| formula | symmetry | system | functional | result |
|---|---|---|---|---|
| layered perovskite KLaTiO$_4$ | - | gap: HSE06 | the Bethe-Salpeter equation (on r²SCAN's bands) | S$_1$ exciton binding energy (BSE) 0.549 eV; splitting between the lowest singlet and the lowest bright exciton 96 meV; energy of the first non-dark singlet exciton relative to the lowest singlet 96 meV; total oscillator strength f$_{tot}$ of the first bright exciton 0.91 per nm³; oscillator strength f of the lowest-energy bright exciton, maximized over light polarization 1.4 per nm³; exciton singlet–triplet splitting 7.6 meV |
| Mg$_3$SeS$_2$ | Cc | gap: HSE06 | the Bethe-Salpeter equation (on r²SCAN's bands) | S$_1$ exciton binding energy (BSE) 0.240 eV; splitting between the lowest singlet and the lowest bright exciton 0.000 meV; energy of the first non-dark singlet exciton relative to the lowest singlet 0.000 meV; total oscillator strength f$_{tot}$ of the first bright exciton 0.79 per nm³; oscillator strength f of the lowest-energy bright exciton, maximized over light polarization 2.4 per nm³ |
| ZnBeO2 | Pna21 | - | the Bethe-Salpeter equation (on r²SCAN's bands) | S$_1$ exciton binding energy (BSE) 0.392 eV; splitting between the lowest singlet and the lowest bright exciton 0.000 meV; energy of the first non-dark singlet exciton relative to the lowest singlet 0.000 meV; total oscillator strength f$_{tot}$ of the first bright exciton 0.49 per nm³; oscillator strength f of the lowest-energy bright exciton, maximized over light polarization 1.5 per nm³ |
| Ba$_3$La$_2$Ti$_2$Nb$_2$O$_{15}$ | P$\bar{3}$m1 | gap: HSE06 | the Bethe-Salpeter equation (on r²SCAN's bands) | S$_1$ exciton binding energy (BSE) 0.673 eV; splitting between the lowest singlet and the lowest bright exciton 58 meV; energy of the first non-dark singlet exciton relative to the lowest singlet 58 meV; total oscillator strength f$_{tot}$ of the first bright exciton 0.12 per nm³; oscillator strength f of the lowest-energy bright exciton, maximized over light polarization 0.2 per nm³; exciton singlet–triplet splitting 55.0 meV |
| Ba$_{15}$Zr$_{12}$Ti$_4$SnO$_{48}$ | R3m | - | the Bethe-Salpeter equation (on r²SCAN's bands) | S$_1$ exciton binding energy (BSE) 0.463 eV; exciton singlet–triplet splitting 64.1 meV |
| Pb$_3$(PO$_4$)$_2$ | C2/c | - | the Bethe-Salpeter equation (on r²SCAN's bands) | S$_1$ exciton binding energy (BSE) 0.726 eV; splitting between the lowest singlet and the lowest bright exciton 0.000 meV; energy of the first non-dark singlet exciton relative to the lowest singlet 0.000 meV; exciton singlet–triplet splitting 313.4 meV |
| La$_{16}$Ga$_{15}$SbO$_{48}$ | R$\bar{3}$ | - | the Bethe-Salpeter equation (on r²SCAN's bands) | S$_1$ exciton binding energy (BSE) 0.373 eV |
| α-BiNbO$_4$ | - | - | the Bethe-Salpeter equation (on r²SCAN's bands) | S$_1$ exciton binding energy (BSE) 0.558 eV; splitting between the lowest singlet and the lowest bright exciton 109 meV; energy of the first non-dark singlet exciton relative to the lowest singlet 0.000 meV |